ω-Zr (P6/mmm) | anisotropic Eliashberg theory in r²SCAN | T_c (anisotropic Eliashberg, r2SCAN, any SOC correction included) 2.1 K